Simulation summary

In₃PAs₂ (Pmm2, No. 25) by GGA-PBEsol -> shear modulus (VRH average) 27.76 GPa, Young's modulus (Voigt–Reuss–Hill average) 71.95 GPa, ν_VRH 0.296, Vickers hardness predicted by an empirical model 4.192 GPa, longitudinal wave speed cL in a polycrystal 4.237 km s⁻¹, aggregate shear-wave velocity VS 2.281 km s⁻¹